Calculated properties

cubic NbAu3Te4 (P-43m, #215), Te_i / r²SCAN+rVV10 with HSE06 band edges / number of unpaired spins in charge state +2: 0.00 / number of unpaired spins in charge state 0: 0.00 / number of unpaired spins in charge state -1: 1